DFT results

r2SCAN meta-GGA gives an O atom (bonded to 2 Ga and 1 Zn; 2.41 Å from the defect) at interstitial H (charge -1; as a hydroxyl; nearest metals Zn at 2.4 Å, Zn at 2.5 Å, Ga at 2.6 Å, Ga at 2.8 Å and Zn at 3.0 Å) in amorphous Ga-Zn oxide (Ga:Zn = 1:1) (remark: not checked against measurements; a learned potential made the glass; metals trap two of the electrons; includes a lasting rearrangement of the glass; without the cell's charged background, about 0.2 eV higher per unit of positive charge; with the core hole its sign may differ) an initial-state O 1s core-level shift (CLS) from the mean O binding energy in the defect-free film of -0.42 eV and an initial-state O 1s core-level shift (CLS) from the same atom's binding energy in the pristine structure of 0.09 eV.

r2SCAN meta-GGA predicts that an O atom (of a hydroxyl; neighbours Zn at 1.96 Å (which has 4 O), In at 2.30 Å (6 O), In at 2.30 Å (5 O); H at 0.975 Å; 0.98 Å from the defect) at interstitial H (charge +1; as a hydroxyl; nearest metals In at 2.6 Å, Zn at 2.6 Å, In at 2.7 Å, In at 2.7 Å and In at 3.0 Å) in amorphous In-Zn-O with In:Zn = 2:1 (remark: not checked against measurements; a learned potential made the glass; includes a lasting rearrangement of the glass; without the cell's charged background, about 0.2 eV higher per unit of positive charge; with the core hole its sign may differ) has an initial-state O 1s core-level shift (CLS) from the mean O binding energy in the defect-free film of 1.12 eV and an initial-state O 1s core-level shift (CLS) from the same atom's binding energy in the pristine structure of 0.93 eV.